Simulation summary

| Compound | Case | Functional | Remark | Result |
|---|---|---|---|---|
| Ru(0001) with 1.0 O per nm² on its terrace | etch step *RuO + *O → RuO2(g) (the Ru is an adatom, and takes O from the terrace), 1.01 nm² cell | RPBE//r²SCAN+rVV10 | not checked against measurements; a structure isn't fully relaxed; its electronic state is in doubt; the open-shell product is less sure | reaction energy (to the separated products) 3.74 eV; desorption energy of the gaseous product 3.36 eV; desorption energy of the gaseous product (from its lowest adsorbed form found) 3.46 eV |
| SiI₂OCH₃_ads → SiIOCH₃_ads + I_ads on silicon-terminated TaSi₂(10-12) | - | rev-vdW-DF2 | not checked against measurements; a pose with a barely broken bond is lower; the surface itself rearranges | reaction energy (each species adsorbed separately) -0.40 eV |
| cyclo[CCH₂CHCHCHCHCH₂CH]* → cyclo[CCH₂CHCHCHCHCHCH]* + H* on Al-terminated θ-CuAl₂(001) | - | RPBE//rev-vdW-DF2 | not checked against measurements | reaction energy (each species adsorbed separately) 0.47 eV |
| phosphosilicate glass with one P to eight Si (modelled as Si32P4O74) | reaction Si-O + H2 → Si-H + H-O of one molecule with one Si-O bond, at one 1.62 Å bond picked as typical, with the attacked Si bonded to 4 O, and the leaving O to 2 Si at an angle of 148° to the bond | r²SCAN+rVV10 | this method missed its lab check on reaction energies; the glass is a bond-switching model | reaction energy (from the free gas and the empty glass, negative if favourable) 1.45 eV |
| dissociation of adsorbed Rh(CH₂CHCH) into Rh* and CH₂CHCH* on Rh(211) | - | optB88-vdW//rev-vdW-DF2 | this method puts whole depositions too far uphill | reaction energy (each species adsorbed separately) 0.18 eV |
| elementary step SiCl₂CH₂CHCH₂* → CH₂CHCH₂* + SiCl₂* on NiSi(111) with mixed Ni/Si termination | - | optB88-vdW//rev-vdW-DF2 | not checked against measurements | reaction energy (each species adsorbed separately) -0.42 eV |
| OH-covered a-SiO₂ with 4.1 OH nm⁻² | reaction O-H* + O-Si(OEt)3* → (O)2Si(OEt)2* + EtOH (later ligand exchange; following O-H* + Si(OEt)4 → O-Si(OEt)3* + EtOH; the grafted Si is bonded to one O of the surface), surface cell area 1.45 nm² | ωB97M-V//r²SCAN+rVV10 with a CCSD(T) cluster correction | not checked against measurements; one patch of a glass that a learned potential made | reaction energy (to the separated products) 0.96 eV; reaction energy (to the adsorbed products, before desorption) 0.51 eV; desorption energy of the gaseous product 0.45 eV |
| scission of surface-bound Ni(CH₂CHCH₂)₂ into surface-bound Ni(CH₂CHCH₂) and CH₂CHCH₂ on Ni(111) | - | RPBE//rev-vdW-DF2 | this method puts whole depositions too far uphill | reaction energy (each species adsorbed separately) -0.51 eV |
| the reaction CCHC(C)O* + O* → CCC(C)O* + OH* on Mo(110) | - | r²SCAN+rVV10//rev-vdW-DF2 | not checked against measurements | reaction energy (each species adsorbed separately) 1.13 eV |
| hydroxylated rutile SnO₂(110) with terminal OH at 4.7 nm⁻² and bridging OH at 4.7 nm⁻² | reaction O-H* + InEt3 → O-InEt2* + C2H6 (first ligand exchange), surface cell area 1.29 nm² | HSE06-D3(BJ)//r²SCAN+rVV10 | not checked against measurements; sensitive to the slab's thickness | reaction energy (from the separated reactants to the separated products, at the best site found) -2.36 eV |
| dissociation step CH₃CH(a) → CH₃(a) + CH(a) on the Si-terminated C49-TiSi₂(021) slab (bulk cell with a < c < b) | - | optB88-vdW//rev-vdW-DF2 | not checked against measurements | reaction energy (each species adsorbed separately) -0.81 eV |
| monolayer MoS2, with one top S in 16 missing | etch step NF3(g) → F (on 2 Mo) + NF2 (near the surface, with no covalent bond to it) (NF3 breaking its N-F bond), 1.40 nm² cell | rev-vdW-DF2//r²SCAN+rVV10 | not checked against measurements; the path was followed in a higher electronic state | reaction energy (from the separated reactants to the product) -1.65 eV |
| scission of surface-bound CHCC(O)CHCCC into surface-bound CHCC(O)CHC and C2 on Ir(211) | - | optB88-vdW//rev-vdW-DF2 | not checked against measurements | reaction energy (each species adsorbed separately) -0.58 eV |
| bond-breaking step that turns adsorbed CHCCHCCH into adsorbed CHCCHCC plus hydrogen adatom on Al/Ir-terminated IrAl(110) | - | RPBE//rev-vdW-DF2 | not checked against measurements | reaction energy (each species adsorbed separately) 0.15 eV |
| amorphous HfO₂ film surface with an areal OH density of 6.7/nm² | reaction Hf(NEtMe)4 → HfC12H32N4(H)* (in which the surface's O-H bond parts, with what it took from the surface in brackets; Hf(NEtMe)4 = tetrakis(ethylmethylamido)hafnium) at a full inhibitor layer of trimethoxy(propyl)silane (bound by Si(nPr)(OMe)3 + H* → SiC5H13O2* + CH4O; 2.5 per nm²), 1.19 nm² surface unit cell | optB88-vdW//r²SCAN+rVV10 | not checked against measurements; one patch of a glass that a learned potential made; other bonds change too | reaction energy (from the separated reactants to the adsorbed products) -0.14 eV |
| reaction Al(C2H5)(Cp)* → Al(Cp)* + C2H5* on Al/Co-terminated CoAl(110) | - | r²SCAN+rVV10//rev-vdW-DF2 | this method puts whole depositions too far uphill; the slab's lower magnetic state isn't used | reaction energy (each species adsorbed separately) 0.42 eV |
| elementary step *SiCl₂N(C(CH₃)(NCH(CH₃)₂))(CH(CH₃)₂) → *SiCl₂ + *iPr-amd on the Si termination of CoSi₂(111) | iPr-amd: N,N'-diisopropylacetamidinate | RPBE//rev-vdW-DF2 | not checked against measurements | reaction energy (each species adsorbed separately) 0.11 eV |
| amorphous carbon-doped silicon oxide (SiCOH) with a methyl/Si molar ratio of one third (represented by Si₃₀C₁₀O₅₅H₃₀) | reaction Si-O + H2 → Si-H + H-O of one molecule with one Si-O bond, site selected as typical, Si–O distance 1.6 Å, first shell of 4 O for the attacked Si and 2 Si for the leaving O, Si–O–Si = 164° | PBE0-D3(BJ) on r²SCAN+rVV10 geometries | the same calculation in r2SCAN+rVV10 missed its lab check on reaction energies; the glass is a bond-switching model | reaction energy (from the free gas and the empty glass, negative if favourable) 1.17 eV |
| a-Si₃N₄ slab terminated by NH₂ (4.3 nm⁻²) and NH (4.3 nm⁻²) | reaction N-H* + Ru(EtCp)2 → N-Ru(EtCp)* + EtCpH (Ru(EtCp)2 = bis(ethylcyclopentadienyl)ruthenium) at a full inhibitor layer of methanesulfonic acid (bound by MeSO3H + NH2* → CH3SO3* + NH3; 3.4 per nm²), 1.16 nm² surface unit cell | optB88-vdW//r²SCAN+rVV10 | not checked against measurements; its edge-sharing tetrahedra may be unusually reactive; one patch of a glass that a learned potential made; the slab has a lower form | reaction energy (from the separated reactants to the adsorbed products) 2.43 eV; reaction energy (from the separated reactants to the separated products) 2.91 eV |
| H-passivated Si(110) with a single H bonded to every outermost Si atom | reaction Si-H* + SiH3Me → Si-SiH2Me* + H2 (SiH3Me = methylsilane), 1.25 nm² surface unit cell | rev-vdW-DF2//r²SCAN+rVV10 | not checked against measurements | reaction energy (from the separated reactants to the adsorbed products) -0.13 eV; reaction energy (from the separated reactants to the separated products) -0.08 eV; desorption energy of the gaseous product 0.05 eV |
| SiH₂F₂_ads → SiH₂F_ads + F_ads on silicon-terminated NiSi₂(111) | - | optB88-vdW//rev-vdW-DF2 | not checked against measurements | reaction energy (each species adsorbed separately) -0.57 eV |
| MoO₂(NH₃)Br_ads → MoO₂Br_ads + NH₃_ads on Mo₂N(001) (β phase, Mo/N surface termination) | - | r²SCAN+rVV10//rev-vdW-DF2 | this method puts whole depositions too far uphill; the program warned about an electronic state | reaction energy (each species adsorbed separately) -0.05 eV |
| Al₂O₃ in the amorphous state | reaction Al-O + H2 → Al-H + H-O of one molecule with one Al-O bond, lowest identified by screening such bonds | r²SCAN on r²SCAN+rVV10 geometries | the same calculation in r2SCAN+rVV10 missed its lab check on reaction energies; a learned potential made the glass; the search is unsure in glasses with a metal; includes a lasting rearrangement of the glass | reaction energy (from the free gas and the empty glass, negative if favourable) 0.54 eV |
| the reaction SiHN(C(CH3)(NCH(CH3)2))(CH(CH3)2)* → SiN(C(CH3)(NCH(CH3)2))(CH(CH3)2)* + H* on Co/Si-terminated CoSi(100) | - | RPBE//rev-vdW-DF2 | not checked against measurements | reaction energy (each species adsorbed separately) -0.14 eV |